{"formula": "gas-phase dissociative ionization e⁻ + GeMeBr → GeMe⁺ + Br + 2 e⁻", "xc": "r2SCAN-D4//ωB97X-D3(BJ)", "remark": "not checked against measurements", "minimum energy thermochemically required for the reaction at 0 K [eV]": 10.76}
{"formula": "Cu", "sg": "Fm-3m", "case": "B-N interstitial pair, pair at 1.44 Å in a cell of 108 lattice sites, bridged by 2 host atoms, 6 Cu in the first shell of B, 6 in that of N", "xc": "PBEsol on rescaled r2SCAN geometries", "remark": "not checked against measurements; the lone B has another site of nearly the same energy", "binding energy Eb (positive values indicate an attractive interaction) [eV]": 0.268}
{"formula": "adsorbate-free Ru(0001)", "case": "F atom (in F5W; bonded to W, and to Ru of the surface; F-W 2.04 Å, F-surface Ru 2.27 Å; one of 2 alike) of the adsorbed product of the step WF6 → WF5* + F*, adsorbed at an areal density of 0.99/nm²", "xc": "r2SCAN ΔSCF on r2SCAN+rVV10 geometries", "remark": "not checked against measurements; the product may have lower forms", "BE(F 1s) + Φ(adsorbate-free surface) − BE(F 1s, F bonded to W in WF6 gas) [eV]": -4.72, "initial-state contribution to the fluorine 1s chemical shift from fluorine bonded to tungsten in WF6 vapour, corrected by adding the adsorbate-free substrate's work function [eV]": -1.80, "F 1s final-state shift (screening part only) vs. W-bonded F in WF6(g), after adding the adsorbate-free surface work function [eV]": -2.92}
{"formula": "amorphous InGaZnO4 containing an Cl_i defect", "case": "where at net charge -1 it sits as a chloride ion forming 2.48 Å, 2.55 Å and 2.57 Å Cl–Zn bonds, electron chemical potential at the CBM, referred to (1/2)Cl2", "xc": "HISS", "remark": "a learned potential made the glass; not checked against measurements; one site in one model", "charged-state formation energy (q = -1) [eV]": -0.88}
{"formula": "platinum cluster (n = 3) on a graphene support", "case": "minimum-energy piled-up or vertical arrangement", "xc": "r2SCAN+rVV10", "minimum intra-cluster Pt-Pt bond length [Å]": 2.41, "closest contact with a surface C atom [Å]": 2.26, "Q_Bader of the cluster [e]": 0.09, "cluster net spin magnetic moment from Hirshfeld analysis [Bohr magnetons]": 0.0, "adhesion energy from a single-point free-cluster reference at the supported geometry (positive if bound) [eV]": 1.87}
{"formula": "isolated neutral Sr–Lu atom pair", "case": "lowest state found, φ defined by V(r) = (Z_1Z_2e²/4πε_0r)φ(r)", "xc": "scalar-relativistic r2SCAN", "remark": "not checked against measurements", "screening function at an interatomic distance of 0.8 Å": 0.0115, "screening function at an interatomic distance of 0.9 Å": 0.00802, "screening function at an interatomic distance of 1 Å": 0.00565, "screening function at an interatomic distance of 1.1 Å": 0.00403, "screening function at an interatomic distance of 1.2 Å": 0.00290, "screening function at an interatomic distance of 1.3 Å": 0.00211}
{"formula": "SiO2", "case": "knocked-on oxygen atom, α-quartz type, 2-fold Si coordination, 180 atoms per supercell, 0 K, a single 39.1 eV knock-on event about 3° off [11-20], at 22° to the vector to a bonded atom, aimed 0.3 Å wide of the O atom 4.9 Å downrange", "xc": "RPBE on r2SCAN geometries", "remark": "not checked against measurements", "total formation energy of the relaxed residual defects [eV]": 5.98}
{"formula": "interstitial O near the interface of amorphous HfO2 on amorphous InGaZn4O7", "case": "7.1 Å into the amorphous InGaZn4O7 from interface 1, bonded to 1 In + 1 O + 1 Zn at charge 0, bonded to 1 Ga + 1 In + 1 Zn at charge -2", "xc": "HSE06", "remark": "one site in one model; the defect moves or rebonds away from this site; not converged with the cell's size; this method missed its lab check", "effective U for charge state -1 [eV]": -0.84}
{"formula": "the aqueous equilibrium [CuF(H2O)5]⁺ + F⁻ ⇌ [CuF2(H2O)4] + H2O", "xc": "ωB97M-V/SMD//B3LYP-D4 with no outer waters", "remark": "this method missed its lab check; the method's mean absolute error on like measurements is 8.1 log units", "log10 of the stability constant at 25 °C": 13.3, "standard Gibbs free energy change for the reaction at 25 °C [kJ mol⁻¹]": -75.9}
{"formula": "amorphous Si3N4 film surface with NH2 and NH site densities of 4.3 and 4.3 nm⁻², respectively", "case": "reaction N-[C3H7Cl2Si]* + Hf(NMe2)4 → N-Hf(NMe2)3* + [C3H7Cl2Si]NMe2 (Hf(NMe2)4 = tetrakis(dimethylamido)hafnium) at a full inhibitor layer of trichloro(propyl)silane (bound by Si(nPr)Cl3 + H* → SiC3H7Cl2* + HCl; 2.6 per nm²), simulation cell cross-section 1.16 nm²", "xc": "HSE06-D3(BJ)//r2SCAN+rVV10", "remark": "not checked against measurements; from a constrained structure, not a true saddle; its edge-sharing tetrahedra may be unusually reactive; one patch of a glass that a learned potential made; the slab has a lower form", "apparent barrier (transition state vs. separated reactants) [eV]": 5.10, "activation barrier relative to the adsorbed state [eV]": 5.93}
{"formula": "Si(100)-2×1 fully covered by H–Si–Si–OH dimers with the same orientation along the row", "case": "reaction O-[C3H9Si]* + Ru(EtCp)2 → O-Ru(EtCp)* + [C3H9Si]EtCp (Ru(EtCp)2 = bis(ethylcyclopentadienyl)ruthenium) at a full inhibitor layer of (dimethylamino)trimethylsilane (bound by SiMe3(NMe2) + H* → SiC3H9* + C2H7N; 3.4 per nm²), simulation cell cross-section 1.18 nm²", "xc": "ωB97M-V//r2SCAN+rVV10", "remark": "not checked against measurements; from a constrained structure, not a true saddle", "apparent barrier (transition state vs. separated reactants) [eV]": 5.95}
{"formula": "clean molybdenum (110) surface", "case": "triethylaluminium adsorbed on a full inhibitor layer of aniline (bound by aniline → C6H6N* + ½ H2; 2.6 per nm²), simulation cell cross-section 1.54 nm²", "xc": "r2SCAN+rVV10", "minimum Al(molecule)–N(inhibitor) distance [Å]": 2.09, "height of the precursor Al atom above the topmost heavy atom of the undisturbed layer [Å]": 2.1, "net Bader charge of the adsorbed molecule [e]": 0.01}
{"formula": "aqueous oxidation of the Si-H bond of Si(SiH3)(CH3)(OH)-H (a cluster model of silicon with carbon) by HO2⁻", "case": "3 more waters included explicitly, 1 mol dm⁻³ etchant, oxidation proceeds stepwise", "xc": "ωB97M-V/C-PCM//B3LYP-D4", "remark": "this method missed its lab check", "G_rel of the reactant complex (RC) at 25 °C, with the infinitely separated reactants set to zero [kJ mol⁻¹]": -10.2, "ΔG(separated reactants → intermediate adduct) at 25 °C [kJ mol⁻¹]": 7.8, "second transition-state free energy at 25 °C for oxygen–hydrogen bond formation with hydrogen transfer and cleavage of the Si–H and O–O bonds, referenced to infinitely separated reactants [kJ mol⁻¹]": 50.8, "relative free energy of the product complex (PC) at 25 °C, with the sum of the isolated reactants set to zero [kJ mol⁻¹]": -442.6}
{"formula": "GaAs", "case": "antisite Ga on the As sublattice (GaAs), charge +1, spin 3/2, about Td symmetry, nucleus: As with 4 Ga at 2.44 to 2.47 Å, 4.03 Å from the atom with the most spin, mean of 12 alike", "xc": "r2SCAN on HSE06 geometries", "remark": "the ground state is unsure; the isotropic part lacks core polarization; in a test radical the isotropic part was over 25% off the all-electron value", "⁷⁵As isotropic hyperfine coupling constant a_iso [MHz]": 12.9, "⁷⁵As anisotropic hyperfine constant b (A∥ = a + 2b) [MHz]": 7.01}
{"formula": "Fe(NO)2 + CO dissociation channel of the isolated Fe(CO)(NO)2 molecule", "xc": "r2SCAN-D4//ωB97X-D3(BJ)", "remark": "not checked against measurements", "energy required to break the bond at T = 0 K [eV]": 1.76}
{"formula": "In-Zn-O in the amorphous phase (In:Zn at. ratio 2:1)", "case": "O atom (bonded to 3 In; 2.58 Å from the defect) at an O vacancy holding one H (charge -1; as H on metal; the missing O was bonded to 3 In; nearest metals In at 1.5 Å, In at 2.1 Å, In at 2.4 Å, Zn at 2.4 Å and In at 3.6 Å)", "xc": "LAK on r2SCAN geometries", "remark": "such values missed their lab check; a learned potential made the glass; it may ionize in a larger cell; metals trap two of the electrons, and in HSE06 such forms are almost never as stable as charge +1; includes a lasting rearrangement of the glass", "C_Q(¹⁷O) [MHz]": 4.20}